Calculated properties

Task: estimate the r2SCAN+rVV10 result for HfS4Sn (space group P2/m, no. 10).
Answer: mean on site force constant (Hf) 158 N/m, mean on site force constant (Sn) 171 N/m and mean on site force constant (S) 126 N/m

Task: estimate the r²SCAN result for Ruddlesden-Popper Al2O7Sm2Sr.
Answer: mean on site force constant (Sr) 135 N/m, mean on site force constant (Sm) 243 N/m, mean on site force constant (Al) 338 N/m and mean on site force constant (O) 210 N/m

Q: What does r²SCAN give for LaAlTeO6 (space group P-31c)?
A: The mean on site force constant (La) is 156 N/m, the mean on site force constant (Al) is 312 N/m, the mean on site force constant (Te) is 796 N/m and the mean on site force constant (O) is 241 N/m.

Task: estimate the r2SCAN+rVV10 result for YPSe3S (space group P-1).
Answer: mean on site force constant (Y) 119 N/m, mean on site force constant (P) 310 N/m, mean on site force constant (Se) 125 N/m and mean on site force constant (S) 149 N/m

Q: What does r2SCAN+rVV10 give for NbOF3 (space group Cmcm)?
A: The mean on site force constant (Nb) is 623 N/m, the mean on site force constant (O) is 253 N/m and the mean on site force constant (F) is 151 N/m.

Q: What does r2SCAN+U give for BF5Ni (space group C2/c, no. 15)?
A: The mean on site force constant (Ni) is 233 N/m, the mean on site force constant (B) is 581 N/m and the mean on site force constant (F) is 213 N/m.

Task: estimate the r²SCAN result for AsSTm (space group Pnma, no. 62).
Answer: mean on site force constant (Tm) 126 N/m, mean on site force constant (As) 114 N/m and mean on site force constant (S) 127 N/m

Task: estimate the r2SCAN+rVV10 result for beta-H2O8P2Ti.
Answer: mean on site force constant (Ti) 402 N/m, mean on site force constant (H) 258 N/m, mean on site force constant (P) 1013 N/m and mean on site force constant (O) 400 N/m

Q: What does r²SCAN give for verneite (Al2Ca3F14Na2)?
A: The mean on site force constant (Na) is 52 N/m, the mean on site force constant (Ca) is 145 N/m, the mean on site force constant (Al) is 411 N/m and the mean on site force constant (F) is 130 N/m.

Task: estimate the r²SCAN result for AlRhY4 (space group F-43m, no. 216).
Answer: mean on site force constant (Y) 86 N/m, mean on site force constant (Rh) 79 N/m and mean on site force constant (Al) 60 N/m

Q: What does r2SCAN+U give for orthorhombic O3TbV?
A: The mean on site force constant (Tb) is 224 N/m, the mean on site force constant (V) is 333 N/m and the mean on site force constant (O) is 197 N/m.

Q: What does r2SCAN+rVV10 give for K2Mn3Te4 (space group Ibam, no. 72)?
A: The mean on site force constant (K) is 18 N/m, the mean on site force constant (Mn) is 93 N/m and the mean on site force constant (Te) is 87 N/m.

Q: What does r2SCAN+U give for Ti2VO4 (space group Fdd2)?
A: The mean on site force constant (Ti) is 244 N/m, the mean on site force constant (V) is 274 N/m and the mean on site force constant (O) is 193 N/m.

Q: What does r2SCAN+U give for Ba2VO4 (space group P21/c)?
A: The mean on site force constant (Ba) is 95 N/m, the mean on site force constant (V) is 502 N/m and the mean on site force constant (O) is 161 N/m.

Task: estimate the r²SCAN result for Cs2F6NaTl (space group Fm-3m, no. 225).
Answer: mean on site force constant (Cs) 40 N/m, mean on site force constant (Na) 52 N/m, mean on site force constant (Tl) 302 N/m and mean on site force constant (F) 70 N/m

Q: What does r2SCAN+rVV10 give for Cd2MgTe4Zn (space group I-4, no. 82)?
A: The mean on site force constant (Mg) is 84 N/m, the mean on site force constant (Cd) is 77 N/m, the mean on site force constant (Zn) is 81 N/m and the mean on site force constant (Te) is 107 N/m.